Calculated properties

Formula  Space group  System  Theory  Remark  Result  expt.
zinc-blende InP  F-43m  (110) surface, 8.4 Å film  HSE06@PBE  -  computed Eg^dir 1.826 eV  bulk InP (sphalerite, F-43m): band gap 1.35 eV (at Γ)
(010) HfGeN2O surface  Cc  9.3 Å thick film  TPSS  -  valence band maximum below the vacuum level 4.43 eV  -
Mg4Al3In  R-3m  -  DFT (PBEsol)  -  volume 20.1 Å^3/atom  -
GaS  -  neutral Ga-on-S antisite in a sheet, 36-atom cell, S-rich  DFT (PBE)  doubtful: it includes the strain energy of another functional's geometry  defect formation enthalpy ΔHf 5.17 eV  -
(110) B3 magnesium oxide surface  -  8.2 Å thick film  r2SCAN+D4  -  E_vac − E_CBM 2.38 eV  MgO (rocksalt, Fm-3m): electron affinity 0.85 eV (300 K)
hexagonal GST-147  -  Ti_Sb center (site 2 of 2), 1/12 substitution  rev-vdW-DF2  -  net magnetic moment of the simulation cell (spin only) 0.966 μ_B; maximum local spin moment 0.781 μ_B  -
Sn3Si  Imm2  -  DFT (PBEsol)  -  largest normal-mode wavenumber at the simulation cell's Brillouin-zone center 331.1 cm⁻¹; enthalpy of mixing ΔH_mix with respect to pure P63/mmc silicon and P63/mmc tin 86.25 meV per atom  -
HfZrN2  P4/mmm  C substituting for N (next to 2 Hf and 4 Zr), 1 in 16  DFT (PBE)  -  average DOS within approximately ±0.4 eV of the Fermi level 0.296 states/eV per atom  -
IrPtGeSi  Pmn21  (100) surface, 3.6 Å film  optB88-vdW  -  vacuum work function 4.92 eV  -
InGa3Se3S  P3m1  As_Se center (site 3 of 3), 1/12 substitution  PBE+D3(BJ)  doubtful: the moment doesn't fit the electron count, so bands are partly filled on this k-mesh  net magnetic moment of the simulation cell (spin only) 0.556 μ_B; maximum local spin moment 0.054 μ_B  -
ordered Na2S0.5Se0.5  P4/mmm  -  HSE06@PBE  -  computed Eg^dir 3.158 eV  -
Al4SbPAs2  Pm  Vac_Al[0] center (next to 3 As and 1 Sb), 32-atom cell, μi = μi(pure element)  DFT (PBEsol)  -  defect formation enthalpy ΔHf 2.80 eV  -